At the PBEsol on r2SCAN+rVV10 geometries level, a free-standing (110) film of 8 cation layers cut from cubic (fluorite, Fm-3m) CeO2 (with 2 HCl taken up on each face per 42 Å² cell) (remark: not checked against measurements; sensitive to the arrangement of H) shows an absolute electrostatic potential energy difference between the vacuum regions on either side of the slab of 0.19 eV.
At the LDA on r2SCAN+rVV10 geometries level, a free-standing (100) film of 6 cation layers cut from monoclinic (P21/c) HfO2 (with 1 × (3 O replaced by 2 N) on each face per 27 Å² cell) (remark: not checked against measurements) shows an absolute electrostatic potential energy difference between the vacuum regions on either side of the slab of 0.00 eV.
At the r2SCAN on r2SCAN+rVV10 geometries level, a free-standing Hf0.5Zr0.5O2 slab (parent phase: tetragonal P42/nmc, orientation: (100), cation layers: 8) (1 HCl adsorbed on each side of the slab per 37 Å² cell, Hf and Zr on alternating planes, indexed to a 3.6 × 3.6 × 5.2 Å bulk cell) (remark: not checked against measurements; sensitive to the arrangement of H) shows an absolute electrostatic potential energy difference between the vacuum regions on either side of the slab of 0.00 eV.
At the r2SCAN+rVV10 level, a free-standing (010) film of 6 cation layers cut from brookite (Pbca) TiO2 (indexed on a 9.2 × 5.4 × 5.1 Å cell, with 5 H2O taken up on each face per 47 Å² cell) (remark: not checked against measurements; some molecules are loosely bound and turn easily; sensitive to the arrangement of H) shows an absolute electrostatic potential energy difference between the vacuum regions on either side of the slab of 0.00 eV and an ionisation potential shift relative to the clean slab (measured from the bulk valence band maximum, averaged over the two faces) of -0.34 eV.